{"formula": "(010) Ca6S5 surface", "sg": "C2/m", "case": "6.0 Å slab", "xc": "HISS", "ionisation energy [eV]": 3.67}
{"formula": "(100) PtCa2O4 surface", "sg": "Pbam", "case": "14.3 Å slab", "xc": "DFT-r2SCAN", "ionisation energy [eV]": 4.36}
{"formula": "wurtzite CdO", "sg": "P63mc", "case": "(11-20) surface, 9.1 Å film", "xc": "DFT-r2SCAN", "ionisation energy [eV]": 6.07}
{"formula": "(101) tetragonal hafnium dioxide surface", "case": "14.6 Å slab", "xc": "TASK", "ionisation energy [eV]": 6.89}
{"formula": "(11-20) BiZnSrH surface", "sg": "P3m1", "case": "13.5 Å slab", "xc": "DFT-HSE06", "ionisation energy [eV]": 4.52}
{"formula": "(100) Cs5H4Br surface", "sg": "C2/m", "case": "13.2 Å slab", "xc": "DFT-r2SCAN", "ionisation energy [eV]": 3.17}
{"formula": "(11-20) Hg3MgS3Se surface", "sg": "R3m", "case": "6.3 Å slab", "xc": "DFT-HSE06", "ionisation energy [eV]": 6.11}
{"formula": "Mo3S2Se4", "sg": "Cm", "case": "two-dimensional structure, N = 2 layers", "xc": "HISS", "remark": "doubtful", "ionisation energy [eV]": 5.34}